Formula & Space group & Case & Theory & Remark & Result \\
\hline
TiFe₃C & Pm3̄m & neutral point defect Va_C, 35-atom supercell, elemental reference states & MACE-MPA-0 (machine-learned potential) & - & energy of formation 0.30 eV \\
Nb4CoPtAl6 & P-3m1 & - & r²SCAN & - & average volume per atom 15.1 Å^3/atom \\
Sn₃Ge₃Se₄Te₂ & Cm & - & mBJ & - & theoretical maximum bandgap in the neighbourhood of the Fermi energy 0.508 eV; theoretical electronic gap between occupied and empty levels 0.508 eV \\
Sc4IrPd3 & P4/mmm & Ag substituting for Pd (14-fold site), 1 in 12 & HSE12s & - & average DOS within approximately ±0.4 eV of the Fermi level 0.496 states/eV per atom \\
LuTaO4 & C2/m & (110) surface, 11.3 Å film & HSE06 & - & surface formation energy 0.70 J/m2 \\
Sc₃PtZn₃Si₂ & P6̄2m & - & r2SCAN+SOC & - & average DOS within approximately ±0.2 eV of the Fermi level 0.360 states/eV per atom \\
Y₄FeGa₁₂ & Im3̄m & neutral point defect Yᵢ, 34-atom supercell, elemental reference states & r2SCAN+rVV10 & doubtful: it includes the strain energy of another functional's geometry & energy of formation 2.43 eV \\
Pb4SnSTe4 & Cm & As substituting for Te (site 4 of 4), 1 in 12 & SevenNet-0 (machine-learned potential) & doubtful: it includes the strain energy of another functional's geometry & ΔE_sub 0.78 eV \\